According to DFT-HSE06, Cl substituting for S (site 2 of 3) in Cd5S3Te2 (R3m) (1 in 12) (remark: doubtful) has an energy of substitution of 0.50 eV.

At the DFT-r2SCAN level, orthorhombic AsGa2In3Sb4 (Imm2) shows a calculated E_gap of 0.00 eV.

At the DFT-r2SCAN level, neutral interstitial H in tetragonal NiRh2Ta (P4/mmm) (32-atom host supercell, chemical potentials taken from the elemental phases) shows an E_form of -0.04 eV.

According to DFT (LDA), a (110)-oriented tetragonal CrMo3 surface (P4/mmm) (d_slab = 8.7 Å) (remark: doubtful: it includes the strain energy of another functional's geometry) has a surface formation energy of 3.19 J/m^2.